Computed values

Q: What does PET-OMat-S (machine-learned potential) give for CoPtCu$_4$ [P$\bar{3}$m1, #164]?
A: The shear modulus (VRH average) is 63.69 GPa, the VRH-averaged elastic modulus E is 169.3 GPa, the C11 is 285.0 GPa, the C12 is 119.3 GPa, the C13 is 103.4 GPa and the C33 is 263.7 GPa.